crystal	space group	theory	result
Fr2LiMnO4	No. 36	r2SCAN+U	mean Bader atomic volume of francium 37.8 Å^3; mean Bader atomic volume of lithium 3.1 Å^3; mean Bader atomic volume of manganese 7.8 Å^3; mean Bader atomic volume of oxygen 17.6 Å^3
TlFeI3	No. 62	r2SCAN+U+rVV10	calculated minimum direct band gap 2.32 eV; calculated band-gap energy (incl. SOC) 1.97 eV
CsTaPS6	No. 14	HSE06 hybrid DFT	calculated minimum direct band gap 2.59 eV; calculated band-gap energy (incl. SOC) 2.53 eV; calculated smallest direct gap including spin–orbit coupling (SOC) 2.57 eV
Sr3ZnAl4	Pmmn	r2SCAN meta-GGA	wavelength of the dip in R(λ) 740 nm; reflectance at the dip 51 %